First-principles data

Formula & Case & Functional & Remark & Passivation reaction energy (negative if exothermic) exchanging atoms with Cl2 molecules and O2 molecules (Fermi level at mid-gap of monolayer WSe2) [eV] \\
\hline
O dangling bond (backed by two Al) with Cl in place of the O near the interface of amorphous Al2O3 on monolayer WSe2 & 1.3 angstroms inside the Al2O3 (amorphous) from interface 1 & HISS & one site in one model; the defect moves or rebonds away from this site; includes a wider rearrangement of the stack; not checked against measurements & 1.80 \\